{"compound": "baddeleyite (ZrO2)", "system": "substitutional gold on the zirconium site, in the q = -3 charge state", "method": "DFT (r2SCAN)", "remark": "such values missed their lab check", "initial-state O 1s binding-energy shift from the perfect crystal (one atom 2.0 Å from the defect's centre) [eV]": -0.16, "initial-state O 1s binding-energy shift from the perfect crystal (one atom 2.2 Å from the defect's centre) [eV]": -0.25, "initial-state O 1s binding-energy shift from the perfect crystal (one atom 2.4 Å from the defect's centre) [eV]": -0.95, "initial-state O 1s binding-energy shift from the perfect crystal (one atom 2.5 Å from the defect's centre) [eV]": -0.97, "initial-state O 1s binding-energy shift from the perfect crystal (mean over 2 atoms 2.8 Å from the defect's centre) [eV]": -1.00, "initial-state O 1s binding-energy shift from the perfect crystal (one atom 3.0 Å from the defect's centre) [eV]": -1.14}
{"compound": "ordered Hf0.5Zr0.5O2", "space_group": "#7", "system": "pair made of an oxygen vacancy defect and substitutional tantalum on the hafnium site, polar orthorhombic phase, alternating Hf/Zr (001) layers, charge state +1, O site coordinated by 2 Hf (2.13–2.25 Å) and 2 Zr (2.13–2.26 Å)", "method": "DFT (r2SCAN)", "remark": "such values missed their lab check", "initial-state O 1s binding-energy shift from the perfect crystal (one atom 4.5 Å from the defect's centre) [eV]": 0.25}
{"compound": "sapphire (Al2O3)", "system": "pair made of a copper interstitial defect and substitutional carbon on the oxygen site, in the q = -1 charge state", "method": "DFT (r2SCAN)", "remark": "such values missed their lab check", "initial-state O 1s binding-energy shift from the perfect crystal (mean over 2 atoms 2.4 Å from the defect's centre) [eV]": -0.45, "initial-state O 1s binding-energy shift from the perfect crystal (mean over 2 atoms 2.5 Å from the defect's centre) [eV]": -0.53, "initial-state O 1s binding-energy shift from the perfect crystal (one atom 2.8 Å from the defect's centre) [eV]": -0.77, "initial-state O 1s binding-energy shift from the perfect crystal (one atom 2.9 Å from the defect's centre) [eV]": -0.91, "initial-state O 1s binding-energy shift from the perfect crystal (one atom 3.1 Å from the defect's centre) [eV]": 0.08, "initial-state O 1s binding-energy shift from the perfect crystal (one atom 3.4 Å from the defect's centre) [eV]": -0.89}
{"compound": "alpha-quartz SiO2", "system": "pair made of substitutional magnesium on the silicon site and substitutional boron on the silicon site, in the q = -1 charge state", "method": "DFT (r2SCAN)", "remark": "such values missed their lab check", "initial-state O 1s binding-energy shift from the perfect crystal (one atom 1.5 Å from the defect's centre) [eV]": -0.13, "initial-state O 1s binding-energy shift from the perfect crystal (one atom 2.4 Å from the defect's centre) [eV]": -0.55, "initial-state O 1s binding-energy shift from the perfect crystal (one atom 2.5 Å from the defect's centre) [eV]": -0.43, "initial-state O 1s binding-energy shift from the perfect crystal (one atom 2.6 Å from the defect's centre, the lower in value of 2 sorts there) [eV]": -2.74, "initial-state O 1s binding-energy shift from the perfect crystal (one atom 2.6 Å from the defect's centre, the higher in value of 2 sorts there) [eV]": 0.44, "initial-state O 1s binding-energy shift from the perfect crystal (one atom 2.9 Å from the defect's centre) [eV]": -0.31}
{"compound": "monoclinic HfO2", "space_group": "#14", "system": "pair made of substitutional tungsten on the hafnium site and substitutional lutetium on the hafnium site, in the q = +1 charge state", "method": "DFT (r2SCAN)", "remark": "such values missed their lab check", "initial-state O 1s binding-energy shift from the perfect crystal (one atom 3.1 Å from the defect's centre, the lower in value of 2 sorts there) [eV]": 0.08, "initial-state O 1s binding-energy shift from the perfect crystal (one atom 3.1 Å from the defect's centre, the higher in value of 2 sorts there) [eV]": 0.69, "initial-state O 1s binding-energy shift from the perfect crystal (one atom 3.3 Å from the defect's centre) [eV]": 0.88, "initial-state O 1s binding-energy shift from the perfect crystal (one atom 3.4 Å from the defect's centre) [eV]": -0.05, "initial-state O 1s binding-energy shift from the perfect crystal (one atom 3.7 Å from the defect's centre) [eV]": 0.70, "initial-state O 1s binding-energy shift from the perfect crystal (one atom 3.9 Å from the defect's centre) [eV]": -0.07}
{"compound": "rutile TiO2", "space_group": "P42/mnm", "system": "Ag on Ti's site, charge -3", "method": "DFT (r2SCAN)", "remark": "such values missed their lab check", "initial-state O 1s binding-energy shift from the perfect crystal (mean over 2 atoms 2.1 Å from the defect's centre) [eV]": 0.14, "initial-state O 1s binding-energy shift from the perfect crystal (mean over 4 atoms 2.3 Å from the defect's centre) [eV]": -0.17, "initial-state O 1s binding-energy shift from the perfect crystal (mean over 4 atoms 3.5 Å from the defect's centre) [eV]": 0.07}
{"compound": "cubic Sc2O3", "space_group": "Ia-3", "system": "F on O's site next to Zr on Sc's site, charge 0, on the Sc site with 6 O at 2.08 to 2.16 Å", "method": "DFT (r2SCAN)", "remark": "such values missed their lab check", "initial-state O 1s binding-energy shift from the perfect crystal (one atom 2.1 Å from the defect's centre) [eV]": 0.37, "initial-state O 1s binding-energy shift from the perfect crystal (one atom 2.2 Å from the defect's centre) [eV]": 0.23, "initial-state O 1s binding-energy shift from the perfect crystal (one atom 2.3 Å from the defect's centre) [eV]": 0.25, "initial-state O 1s binding-energy shift from the perfect crystal (one atom 2.6 Å from the defect's centre) [eV]": 0.30, "initial-state O 1s binding-energy shift from the perfect crystal (mean over 2 atoms 3.1 Å from the defect's centre) [eV]": 0.18, "initial-state O 1s binding-energy shift from the perfect crystal (one atom 3.3 Å from the defect's centre) [eV]": 0.12}
{"compound": "wurtzite ZnO", "space_group": "P63mc", "system": "Ag on Zn's site next to Si on Zn's site, charge +1", "method": "DFT (r2SCAN)", "remark": "such values missed their lab check", "initial-state O 1s binding-energy shift from the perfect crystal (one atom 1.2 Å from the defect's centre) [eV]": 0.91, "initial-state O 1s binding-energy shift from the perfect crystal (one atom 2.3 Å from the defect's centre) [eV]": 1.39, "initial-state O 1s binding-energy shift from the perfect crystal (one atom 2.4 Å from the defect's centre) [eV]": 1.35, "initial-state O 1s binding-energy shift from the perfect crystal (one atom 2.7 Å from the defect's centre) [eV]": -0.20, "initial-state O 1s binding-energy shift from the perfect crystal (one atom 2.8 Å from the defect's centre) [eV]": -0.10, "initial-state O 1s binding-energy shift from the perfect crystal (one atom 3.2 Å from the defect's centre) [eV]": 1.34}
{"compound": "MgO", "space_group": "Fm-3m", "system": "Sc on Mg's site next to a vacancy of O, charge +1", "method": "DFT (r2SCAN)", "remark": "such values missed their lab check", "initial-state O 1s binding-energy shift from the perfect crystal (mean over 4 atoms 2.3 Å from the defect's centre) [eV]": 0.93, "initial-state O 1s binding-energy shift from the perfect crystal (mean over 4 atoms 3.2 Å from the defect's centre, the lower in value of 2 sorts there) [eV]": 0.40, "initial-state O 1s binding-energy shift from the perfect crystal (one atom 3.2 Å from the defect's centre, the higher in value of 2 sorts there) [eV]": 0.88, "initial-state O 1s binding-energy shift from the perfect crystal (one atom 3.8 Å from the defect's centre) [eV]": 0.38}
{"compound": "β-Ga2O3", "system": "pair made of substitutional zinc on the gallium site and substitutional aluminum on the gallium site, charge state -1, at the Ga site coordinated by 6 O at 1.94–2.07 Å", "method": "DFT (r2SCAN)", "remark": "such values missed their lab check", "initial-state O 1s binding-energy shift from the perfect crystal (one atom 1.2 Å from the defect's centre) [eV]": -1.03, "initial-state O 1s binding-energy shift from the perfect crystal (one atom 1.5 Å from the defect's centre) [eV]": -0.85, "initial-state O 1s binding-energy shift from the perfect crystal (one atom 2.4 Å from the defect's centre) [eV]": -0.45, "initial-state O 1s binding-energy shift from the perfect crystal (one atom 2.5 Å from the defect's centre, the lower in value of 2 sorts there) [eV]": -0.78, "initial-state O 1s binding-energy shift from the perfect crystal (one atom 2.5 Å from the defect's centre, the higher in value of 2 sorts there) [eV]": -0.51, "initial-state O 1s binding-energy shift from the perfect crystal (one atom 2.6 Å from the defect's centre) [eV]": -0.65}
{"compound": "hafnon (HfSiO4)", "system": "pair made of an oxygen vacancy defect and substitutional phosphorus on the silicon site, in the q = -1 charge state", "method": "DFT (r2SCAN)", "remark": "such values missed their lab check", "initial-state O 1s binding-energy shift from the perfect crystal (one atom 3.3 Å from the defect's centre, the higher in value of 2 sorts there) [eV]": -0.13, "initial-state O 1s binding-energy shift from the perfect crystal (mean over 2 atoms 3.7 Å from the defect's centre) [eV]": -0.19, "initial-state O 1s binding-energy shift from the perfect crystal (one atom 4.6 Å from the defect's centre) [eV]": -0.83, "initial-state O 1s binding-energy shift from the perfect crystal (one atom 6.2 Å from the defect's centre) [eV]": -0.54}
{"compound": "hexagonal La2O3", "space_group": "P-3m1", "system": "Ge on La's site next to Hf on La's site, charge +2", "method": "DFT (r2SCAN)", "remark": "such values missed their lab check", "initial-state O 1s binding-energy shift from the perfect crystal (mean over 2 atoms 4.4 Å from the defect's centre) [eV]": -0.20, "initial-state O 1s binding-energy shift from the perfect crystal (one atom 5.2 Å from the defect's centre) [eV]": -0.20}
{"compound": "zircon-type ZrSiO4", "system": "zirconium–oxygen divacancy, in the q = 0 charge state", "method": "DFT (r2SCAN)", "remark": "such values missed their lab check", "initial-state O 1s binding-energy shift from the perfect crystal (one atom 2.3 Å from the defect's centre) [eV]": -0.57, "initial-state O 1s binding-energy shift from the perfect crystal (one atom 2.4 Å from the defect's centre) [eV]": 2.01, "initial-state O 1s binding-energy shift from the perfect crystal (one atom 2.5 Å from the defect's centre, the 3rd highest in value of 3 sorts there) [eV]": -1.42, "initial-state O 1s binding-energy shift from the perfect crystal (one atom 2.5 Å from the defect's centre, the 2nd highest in value of 3 sorts there) [eV]": -1.23, "initial-state O 1s binding-energy shift from the perfect crystal (one atom 2.5 Å from the defect's centre, the highest in value of 3 sorts there) [eV]": -0.79, "initial-state Si 2p binding-energy shift from the perfect crystal (one atom 2.9 Å from the defect's centre) [eV]": -0.52}